Computed values

When tetragonal Ti2IrPdCu2In2 (P-4m2) is calculated with r2SCAN, the mean Bader basin volume (Ti) is 10.3 Å³, the mean Bader basin volume (Ir) is 22.8 Å³, the mean Bader basin volume (Pd) is 20.1 Å³, the mean Bader basin volume (Cu) is 14.2 Å³ and the mean Bader basin volume (In) is 16.4 Å³.

When delta-TiH2 (Fm-3m) is calculated with r2SCAN, the plasma frequency is 3.08 eV, the rms Fermi velocity is 2.31 ×10⁵ m/s, the resistivity times mean free path is 13.0 ×10⁻¹⁶ Ω m² and the spin polarisation of current is 3 %.

We ran r2SCAN on Pd2Au3Bi4 (C2/m) and found that its reflectance (450 nm) is 56 %, its reflectance (550 nm) is 59 %, its reflectance (633 nm) is 60 % and its reflectance (650 nm) is 60 %.

We ran r2SCAN on cubic BaPdP (P2_13) and found that its mean Bader charge (Ba) is 1.28 e, its mean Bader charge (Pd) is -0.48 e and its mean Bader charge (P) is -0.80 e.

We ran r2SCAN on orthorhombic Mg6In5Sn (Immm) and found that its field gradient Vzz (Sn) is -7.95 ×10²¹ V/m² and its field gradient's asymmetry (Sn) is 0.03.

We ran r2SCAN on orthorhombic Ca2NiPd2 (Immm) and found that its interband ε2 (0.5 eV) is 68, its interband ε2 (0.75 eV) is 30, its interband ε2 (1 eV) is 22, its interband ε2 (1.25 eV) is 22, its interband ε2 (1.5 eV) is 18 and its interband ε2 (2 eV) is 14.

When monoclinic CuAt2O6 (P2_1) is calculated with r²SCAN+U, the largest spin moment within a sphere is 0.72 μB and the best other order less best altermagnet is -1.1 meV per magnetic atom.

We ran r²SCAN+U on rhombohedral In2AlVO6 (R3) and found that its elastic constant (C15) is -5.7 GPa.